When the reaction SiHCl3(g) + H* → SiHCl2* + HCl(g) (exchange with a surface group; the two bonds swap partners) at a surface Si atom at a step's edge on hydrogen-terminated Si(001)-2×1 surface with SB steps in the non-rebonded configuration (4.73 nm² cell) is calculated with transition-state theory on ωB97M-V//r2SCAN+rVV10 (remark: not checked against measurements), the log10(k/s⁻¹) from the adsorbed state at 800 °C is 0.5 and the log10(k/s⁻¹) from the adsorbed state at 1000 °C is 2.4.
When the etch step (*O)3Si(OH) + HF(g) + HF(g) → (*O)2SiF(OH) + *OH + HF(g) (HF breaking the Si-O back bond, with a second HF as the proton's relay) on amorphous SiO₂ surface with 4.1 OH nm⁻² (at a site where one Si atom starts bonded to O at 1.60, O at 1.63, O at 1.64, O at 1.64 Å, 1.45 nm² cell) is calculated with transition-state theory on ωB97M-V//r2SCAN+rVV10 with a CCSD(T) cluster correction (remark: r2SCAN+rVV10 missed its lab check on barriers; one patch of a glass that a learned potential made; one site of one small amorphous model; the surface is metastable, as it has a lower form), the log10(k/s⁻¹) from the adsorbed state at 25 °C is -7.5, the log10(k/s⁻¹) from the adsorbed state at 250 °C is 0.8 and the log10(k/s⁻¹) from the adsorbed state at 600 °C is 5.2.